First-principles data

When gaseous Cu(Me-amd) (Me-amd: N,N'-dimethylacetamidinate) is calculated with PBE0-D3(BJ), the shortest Cu-N coordination bond length, central Cu to ligand N is 1.998 angstrom, the longest center-to-ligand Cu-N distance is 2.003 angstrom, the intrinsic atomic orbital charge of the central Cu atom is 0.61 e and the net Bader charge on the Cu center is 0.57 e.

We ran PBE0-D3(BJ) on gaseous Cu(iPr-amd) (iPr-amd: N,N'-diisopropylacetamidinato) and found that its r_min(Cu–N), centre to ligand is 1.995 angstrom, its d_max(Cu-N), center to ligand is 2.003 angstrom, its intrinsic atomic orbital (IAO) charge of the central Cu atom is 0.60 e and its net Bader charge on the Cu center is 0.56 e.